First-principles data

| compound | symmetry | system | theory | E_vac − E_F [eV] |
|---|---|---|---|---|
| (10-10)-oriented HfPtAl surface | P-62m | slab thickness = 18.4 Å | DFT (LDA) | 4.28 |